Calculated properties

According to HLE17, Mg2Cd2ZnTe5 in Imm2 has a hole mass (harmonic mean over directions) of 0.420 m_e.
At the HSE06 hybrid DFT level, Zn3Al in No. 12 (+2% (010) biaxial strain, out-of-plane dimension fixed) shows a density of states within about 0.2 eV of the Fermi level of 0.271 states/eV per atom, a mean Fermi velocity of 14.42 10⁵ m/s and a mean in-plane stress, positive in tension of 2.839 GPa.